First-principles data

CdNbVO6 in Amm2 by PET-OMAD-S+D3(BJ) (machine-learned potential) -> elastic Debye temperature θD 224.6 K
PtSeTe in P2_1/m by HSE12 -> theoretical electronic band gap 0.00 eV
Na2KSb in Fm-3m, (110) surface plane, d_slab = 13.6 Å by rev-vdW-DF2 -> theoretical electronic band gap 0.36 eV; vs experimental value: Na2KSb (cubic, AlCu2Mn type, Fm-3m): band gap = 1.0 eV (p-type)
Cu3AgNi in R3m by r2SCAN meta-GGA -> a-axis length 2.619 angstrom, unit-cell edge length c 31.59 angstrom, density 9.485 g/cm³, average nearest-neighbor distance 2.519 angstrom, minimum atomic pair distance r_min 2.473 angstrom
ordered Mg0.125Cd0.75Zn0.125Se in P-42m, tellurium on the selenium site (next to 3 Cd and 1 Mg), 1 of 16 replaced by HSE06 hybrid DFT -> ΔE_sub 0.56 eV
Sn3As2S6 in P-3, (10-11) surface plane, d_slab = 13.2 Å by HISS -> electron affinity χ 3.32 eV
NiPt2Y3, (110)-oriented film, ~12 Å thick ({110} of the parent cubic lattice), outermost Pt replaced by Ir by DFT (PBEsol) -> average nearest-neighbor distance 2.827 angstrom, height difference Δz between the highest and lowest atoms 9.807 angstrom, distance from a substituted site to the nearest host atom in the film 2.758 angstrom
In3P2As in C2, (100) surface plane, d_slab = 12.6 Å by HSEsol -> theoretical electronic band gap 1.61 eV
Zr2InGa2 in P4/mbm, neutral In-on-Ga antisite, 30-atom cell, from the pure elements by r²SCAN+SOC (remark: doubtful: it includes the strain energy of another functional's geometry) -> formation energy E_f 1.11 eV
ZnRu2V in Fm-3m, (110) surface plane, d_slab = 4.2 Å by r²SCAN+SOC -> theoretical electronic band gap 0.00 eV
ScVO3 in Pnma, neutral V vacancy, 40-atom cell, from the pure elements by DFT (PBEsol) -> formation energy E_f 1.77 eV
VSi2 in I4/mmm, neutral H interstitial, 27-atom cell by optB88-vdW -> average DOS within approximately ±0.4 eV of the Fermi level 0.406 states/eV per atom
VCaGe3 in P6_3/mmc by DFT (PBEsol) -> lowest zone-centre optic mode frequency (negative when imaginary) 84.96 cm-1
AlZn2NO2 in Cmc2_1, (100) surface plane, d_slab = 9.5 Å by HSE06 hybrid DFT -> surface energy γ 0.84 J/m2
KCsAs2P in Fmmm, sulfur on the arsenic site, 1 of 12 replaced by r²SCAN+rVV10 -> total magnetization of the cell 1 μB, maximum local spin moment 0.115 μB
MoTaN in Cm, (010) surface plane, d_slab = 7.3 Å by HSE06 hybrid DFT -> theoretical electronic band gap 0.00 eV